Calculated properties

DD-RSH-CAM gives a cobalt interstitial in rhombohedral barium titanium oxide in R3m, no. 160 a distance from the Co atom to its nearest neighbour, O (charge +5) of 1.81 Å, a distance from the Co atom to its nearest neighbour, O (charge +3) of 1.81 Å, a distance from the Co atom to its nearest neighbour, O (charge +2) of 1.94 Å, a distance from the Co atom to its nearest neighbour, O (charge +1) of 1.94 Å and a distance from the Co atom to its nearest neighbour, O (charge -1) of 2.04 Å.